Computed values

VSn2PtS8 (P2/m, No. 10), uniaxially strained by -2.4% along [100]
functional: vdW-DF-cx
magnetic moment: 0.1 Bohr magnetons per atom

MnCo2Ga3 (P4/mmm, No. 123), lattice parameters set to MnCo2Al3 values
functional: MS-B86bl
magnetic moment: 0.4 Bohr magnetons per atom